LaY2Mg in P4/mmm by r2SCAN -> absorption of a small sphere in water (400 to 700 nm) 18 μm²/μm³, absorption of a small sphere in water (700 to 1350 nm) 5.6 μm²/μm³
Pd9AuIn2 in P4/mmm by r2SCAN -> absorption of a small sphere in water (400 to 700 nm) 20 μm²/μm³, absorption of a small sphere in water (700 to 1350 nm) 4.4 μm²/μm³
Tl4TeSe2 in Cmcm by r²SCAN+rVV10 -> absorption of a small sphere in water (400 to 700 nm) 12 μm²/μm³, absorption of a small sphere in water (700 to 1350 nm) 5.3 μm²/μm³
Mg3Au4Ga7 in C2/m by r2SCAN -> absorption of a small sphere in water (400 to 700 nm) 8.8 μm²/μm³, absorption of a small sphere in water (700 to 1350 nm) 2.5 μm²/μm³
Hf5O2N5 in C2/m by r2SCAN -> absorption of a small sphere in water (400 to 700 nm) 5.5 μm²/μm³, absorption of a small sphere in water (700 to 1350 nm) 12 μm²/μm³
LaRhZn2 in Pmmn by r2SCAN -> absorption of a small sphere in water (400 to 700 nm) 17 μm²/μm³, absorption of a small sphere in water (700 to 1350 nm) 5.6 μm²/μm³
HfZrAgAu in P4mm by r2SCAN -> absorption of a small sphere in water (400 to 700 nm) 11 μm²/μm³, absorption of a small sphere in water (700 to 1350 nm) 4.2 μm²/μm³
MgCu4Sb in F-43m by r2SCAN -> absorption of a small sphere in water (400 to 700 nm) 13 μm²/μm³, absorption of a small sphere in water (700 to 1350 nm) 2.7 μm²/μm³
gadolinium phosphide in Fm-3m by r2SCAN -> absorption of a small sphere in water (400 to 700 nm) 13 μm²/μm³, absorption of a small sphere in water (700 to 1350 nm) 4.6 μm²/μm³
Sr2Au2SbAs in P-6m2 by r²SCAN+rVV10 -> absorption of a small sphere in water (400 to 700 nm) 12 μm²/μm³, absorption of a small sphere in water (700 to 1350 nm) 2.5 μm²/μm³
lanthanum diarsenide in I4_1/amd by r2SCAN -> absorption of a small sphere in water (400 to 700 nm) 16 μm²/μm³, absorption of a small sphere in water (700 to 1350 nm) 5.2 μm²/μm³
TaV3Ga2 in C2/m by r2SCAN -> absorption of a small sphere in water (400 to 700 nm) 11 μm²/μm³, absorption of a small sphere in water (700 to 1350 nm) 4.1 μm²/μm³